DFT results

With r²SCAN+rVV10, we obtain for hydroxylated α-quartz SiO2(0001) (9.7 geminal silanols per nm²) with 6.3 OH per nm² exchanged for Cl (simulation cell with a 1.44 nm² cross-section parallel to the surface) (remark: a rebuilt layer, which a real surface needn't reach) a number of severed backbonds in the slab cell of 1.